Relaxed structures from a DFT study of atomic H adsorbed on Si-terminated PtSi(011) (axes b < a < c) precovered with 10.1 Si per nm²

They can include metastable forms and reference structures, such as a clean host or a free molecule. Learned potentials proposed many of the starting structures, and made any amorphous part.

A slab (HPt48Si64), relaxed in rev-vdW-DF2 with the first 48 atoms held:
113
Lattice="13.2958 0 0 -5.9615 11.8844 0 0 0 25" pbc="T T F"
Si 6.135 1.099 6
Si 12.101 1.52 6
Si 1.321 4.07 6
Si 7.286 4.491 6
Si -3.494 7.041 6
Si 2.472 7.462 6
Si 4.988 10.012 6
Si -2.342 10.433 6
Pt 3.877 0.831 6.859
Pt 8.06 2.352 6.859
Pt -0.938 3.802 6.859
Pt 3.245 5.323 6.859
Pt 7.544 6.773 6.859
Pt -1.569 8.294 6.859
Pt 2.729 9.744 6.859
Pt 6.912 11.265 6.859
Pt 10.164 0.376 7.21
Pt 1.167 1.826 7.21
Pt 5.35 3.347 7.21
Pt 9.648 4.797 7.21
Pt 0.535 6.318 7.21
Pt 4.834 7.768 7.21
Pt -4.279 9.289 7.21
Pt 0.019 10.739 7.21
Si 7.906 0.108 8.069
Si 10.422 2.658 8.069
Si 3.091 3.079 8.069
Si 5.607 5.629 8.069
Si -1.723 6.051 8.069
Si 0.793 8.601 8.069
Si 6.758 9.022 8.069
Si -4.021 11.572 8.069
Si 4.608 0.151 9.099
Si 7.124 2.701 9.099
Si -0.206 3.122 9.099
Si 2.31 5.672 9.099
Si 8.275 6.093 9.099
Si -2.505 8.643 9.099
Si 3.461 9.065 9.099
Si 5.977 11.615 9.099
Pt 0.567 0.984 9.958
Pt 4.866 2.433 9.958
Pt 9.049 3.955 9.958
Pt 0.051 5.405 9.958
Pt 4.234 6.926 9.958
Pt 8.533 8.376 9.958
Pt -0.58 9.897 9.958
Pt 3.719 11.347 9.958
Pt 6.971 0.458 10.343
Pt 11.153 1.992 10.283
Pt 2.173 3.45 10.281
Pt 6.339 4.954 10.287
Pt -2.644 6.409 10.28
Pt 1.543 7.938 10.279
Pt 5.828 9.382 10.284
Pt -3.272 10.914 10.322
Si 8.899 1.686 11.223
Si -1.914 4.254 11.203
Si 4.077 4.663 11.23
Si 6.562 7.223 11.19
Si -0.695 7.622 11.171
Si 1.756 10.205 11.234
Si 7.758 10.63 11.189
Si 2.86 1.302 11.268
Si -0.391 1.272 12.222
Si 5.409 1.623 12.214
Si 8.068 4.167 12.207
Si 0.68 4.705 12.212
Si 3.327 7.164 12.236
Si 9.197 7.606 12.196
Si -1.538 10.133 12.188
Si 4.394 10.604 12.216
Pt 10.61 0.995 12.917
Pt 1.469 2.6 12.922
Pt 5.78 3.877 12.886
Pt 9.98 5.473 12.91
Pt 1.051 6.967 12.948
Pt 5.257 8.499 12.987
Pt -3.794 9.872 12.965
Pt 0.308 11.441 13.065
Pt -1.677 7.848 13.399
Pt 7.924 1.983 13.514
Pt -1.246 3.532 13.498
Pt 3.126 4.97 13.54
Pt 7.222 6.348 13.471
Pt 2.531 9.446 13.484
Pt 6.784 10.988 13.464
Pt 3.411 0.567 13.631
Si 7.543 8.684 14.046
Si 0.171 9.188 14.364
Si 3.951 2.777 14.531
Si 9.722 3.386 14.514
Si -0.837 5.75 14.542
Si 2.767 11.701 14.512
Si 1.217 0.337 14.644
Si 4.941 6.303 14.563
Si 11.034 0.124 15.243
Si 0.421 2.514 15.243
Si 6.26 2.941 15.209
Si 8.88 5.534 15.234
Si -1.136 11.192 15.194
Si 1.448 5.988 15.259
Si 4.173 8.482 15.295
Si -2.949 9.322 15.289
Si 6.833 0.652 15.758
Si -2.55 6.954 15.762
Si 11.435 2.381 15.943
Si 2.282 3.867 15.95
Si 1.846 8.284 15.905
Si 7.835 10.141 15.857
Si 6.63 5.218 15.961
Si 5.496 10.075 16.537
H 5.038 10.162 17.97

A slab (HPt48Si64), relaxed in rev-vdW-DF2 with the first 48 atoms held:
113
Lattice="13.2958 0 0 -5.9615 11.8844 0 0 0 25" pbc="T T F"
Si 6.135 1.099 6
Si 12.101 1.52 6
Si 1.321 4.07 6
Si 7.286 4.491 6
Si -3.494 7.041 6
Si 2.472 7.462 6
Si 4.988 10.012 6
Si -2.342 10.433 6
Pt 3.877 0.831 6.859
Pt 8.06 2.352 6.859
Pt -0.938 3.802 6.859
Pt 3.245 5.323 6.859
Pt 7.544 6.773 6.859
Pt -1.569 8.294 6.859
Pt 2.729 9.744 6.859
Pt 6.912 11.265 6.859
Pt 10.164 0.376 7.21
Pt 1.167 1.826 7.21
Pt 5.35 3.347 7.21
Pt 9.648 4.797 7.21
Pt 0.535 6.318 7.21
Pt 4.834 7.768 7.21
Pt -4.279 9.289 7.21
Pt 0.019 10.739 7.21
Si 7.906 0.108 8.069
Si 10.422 2.658 8.069
Si 3.091 3.079 8.069
Si 5.607 5.629 8.069
Si -1.723 6.051 8.069
Si 0.793 8.601 8.069
Si 6.758 9.022 8.069
Si -4.021 11.572 8.069
Si 4.608 0.151 9.099
Si 7.124 2.701 9.099
Si -0.206 3.122 9.099
Si 2.31 5.672 9.099
Si 8.275 6.093 9.099
Si -2.505 8.643 9.099
Si 3.461 9.065 9.099
Si 5.977 11.615 9.099
Pt 0.567 0.984 9.958
Pt 4.866 2.433 9.958
Pt 9.049 3.955 9.958
Pt 0.051 5.405 9.958
Pt 4.234 6.926 9.958
Pt 8.533 8.376 9.958
Pt -0.58 9.897 9.958
Pt 3.719 11.347 9.958
Pt 6.976 0.461 10.336
Pt 11.156 1.997 10.275
Pt 2.173 3.453 10.284
Pt 6.335 4.949 10.28
Pt -2.641 6.413 10.275
Pt 1.552 7.944 10.267
Pt 5.839 9.391 10.282
Pt -3.292 10.912 10.33
Si 8.891 1.698 11.23
Si -1.905 4.253 11.211
Si 4.078 4.662 11.246
Si 6.579 7.213 11.175
Si -0.696 7.627 11.165
Si 7.747 10.638 11.247
Si 2.882 1.304 11.256
Si 1.781 10.199 11.252
Si -0.402 1.255 12.223
Si 5.435 1.639 12.218
Si 8.066 4.161 12.209
Si 0.691 4.684 12.211
Si 3.323 7.159 12.232
Si 9.216 7.632 12.202
Si -1.576 10.122 12.162
Si 4.406 10.63 12.229
Pt 10.612 1.042 12.9
Pt 1.468 2.568 12.907
Pt 5.783 3.898 12.898
Pt 9.975 5.474 12.881
Pt 1.051 6.962 12.894
Pt 5.25 8.482 12.922
Pt -3.798 9.912 13.022
Pt 0.278 11.389 12.973
Pt -1.681 7.848 13.403
Pt 7.905 1.978 13.548
Pt -1.224 3.566 13.527
Pt 7.254 6.352 13.475
Pt 6.716 10.96 13.544
Pt 3.465 0.592 13.621
Pt 3.131 4.986 13.586
Pt 2.548 9.482 13.553
Si 7.558 8.663 14.075
Si 0.194 9.175 14.332
Si 9.735 3.415 14.516
Si -0.795 5.773 14.54
Si 2.785 11.734 14.543
Si 1.254 0.405 14.605
Si 3.988 2.786 14.568
Si 5.01 6.231 14.566
Si 8.928 5.569 15.23
Si 4.328 8.433 15.225
Si -1.011 11.274 15.159
Si 10.98 0.288 15.266
Si 0.432 2.55 15.256
Si 6.286 2.948 15.252
Si 1.469 5.999 15.271
Si -2.661 9.307 15.303
Si -2.471 6.939 15.828
Si 1.938 8.275 15.782
Si -4.977 10.137 15.794
Si 6.914 0.715 15.891
Si 11.456 2.504 16.017
Si 2.307 3.874 15.984
Si 6.693 5.215 15.999
Si 5.883 10.14 16.025
H 1.946 8.916 17.141

A slab (HPt48Si64), relaxed in rev-vdW-DF2 with the first 48 atoms held:
113
Lattice="13.2958 0 0 -5.9615 11.8844 0 0 0 25" pbc="T T F"
Si 6.135 1.099 6
Si 12.101 1.52 6
Si 1.321 4.07 6
Si 7.286 4.491 6
Si -3.494 7.041 6
Si 2.472 7.462 6
Si 4.988 10.012 6
Si -2.342 10.433 6
Pt 3.877 0.831 6.859
Pt 8.06 2.352 6.859
Pt -0.938 3.802 6.859
Pt 3.245 5.323 6.859
Pt 7.544 6.773 6.859
Pt -1.569 8.294 6.859
Pt 2.729 9.744 6.859
Pt 6.912 11.265 6.859
Pt 10.164 0.376 7.21
Pt 1.167 1.826 7.21
Pt 5.35 3.347 7.21
Pt 9.648 4.797 7.21
Pt 0.535 6.318 7.21
Pt 4.834 7.768 7.21
Pt -4.279 9.289 7.21
Pt 0.019 10.739 7.21
Si 7.906 0.108 8.069
Si 10.422 2.658 8.069
Si 3.091 3.079 8.069
Si 5.607 5.629 8.069
Si -1.723 6.051 8.069
Si 0.793 8.601 8.069
Si 6.758 9.022 8.069
Si -4.021 11.572 8.069
Si 4.608 0.151 9.099
Si 7.124 2.701 9.099
Si -0.206 3.122 9.099
Si 2.31 5.672 9.099
Si 8.275 6.093 9.099
Si -2.505 8.643 9.099
Si 3.461 9.065 9.099
Si 5.977 11.615 9.099
Pt 0.567 0.984 9.958
Pt 4.866 2.433 9.958
Pt 9.049 3.955 9.958
Pt 0.051 5.405 9.958
Pt 4.234 6.926 9.958
Pt 8.533 8.376 9.958
Pt -0.58 9.897 9.958
Pt 3.719 11.347 9.958
Pt 6.97 0.457 10.337
Pt 11.16 1.997 10.271
Pt 2.171 3.445 10.288
Pt 6.341 4.955 10.289
Pt -2.644 6.411 10.28
Pt 1.542 7.935 10.276
Pt 5.839 9.388 10.286
Pt -3.274 10.919 10.332
Si 8.893 1.697 11.21
Si -1.909 4.253 11.202
Si 4.085 4.652 11.223
Si 6.578 7.219 11.194
Si -0.697 7.621 11.174
Si 1.761 10.2 11.234
Si 7.754 10.637 11.206
Si 2.846 1.304 11.292
Si -0.378 1.234 12.237
Si 5.4 1.628 12.225
Si 8.059 4.179 12.205
Si 0.683 4.693 12.211
Si 3.324 7.14 12.225
Si 9.2 7.611 12.193
Si -1.547 10.133 12.18
Si 4.38 10.598 12.213
Pt 10.613 1.016 12.884
Pt 5.788 3.893 12.905
Pt 9.973 5.473 12.895
Pt 1.055 6.962 12.937
Pt 5.233 8.439 12.929
Pt 1.452 2.594 12.952
Pt -3.801 9.882 12.976
Pt 0.306 11.422 13.036
Pt -1.674 7.843 13.409
Pt 7.916 1.974 13.508
Pt -1.249 3.531 13.488
Pt 3.13 4.958 13.527
Pt 7.253 6.414 13.5
Pt 2.549 9.435 13.498
Pt 6.705 10.899 13.45
Pt 3.391 0.574 13.648
Si 7.64 8.727 14.221
Si 0.21 9.178 14.352
Si 9.73 3.387 14.486
Si -0.807 5.727 14.541
Si 4.962 6.286 14.537
Si 2.776 11.693 14.507
Si 3.973 2.759 14.553
Si 1.232 0.078 14.762
Si 10.974 0.271 15.232
Si 0.438 2.345 15.214
Si 6.281 2.94 15.224
Si 8.907 5.54 15.23
Si -2.794 9.286 15.25
Si -1.093 11.232 15.163
Si 1.478 5.986 15.257
Si 4.188 8.453 15.274
Si 6.868 0.663 15.781
Si -2.486 6.91 15.808
Si 2.248 3.806 15.865
Si 5.91 10.104 15.857
Si 11.468 2.482 15.986
Si 6.653 5.219 15.967
Si 1.868 8.293 15.961
Si 8.305 9.919 16.284
H 8.464 9.418 17.698
